DFT-PBEsol predicts that CsBiN [C2/m] has a bulk modulus of 11 GPa. DFT-r2SCAN gives Sc$_4$FeCoSi$_2$Ge$_2$ [Cm, monoclinic] a bulk modulus of 122 GPa.